Simulation summary

missing O atom near the interface of amorphous Hf₀.₅Zr₀.₅O₂ with amorphous SiO₂, 1.2 Å into the a-Hf₀.₅Zr₀.₅O₂ from interface 1 by DFT-r2SCAN (remark: one site in one model; a nearby site is lower; a lower state of another sort isn't counted; a lower structure may be missing; the same calculation in HSE06 missed its lab check) → (+2/0) charge transition level above the VBM of amorphous Hf₀.₅Zr₀.₅O₂ 3.14 eV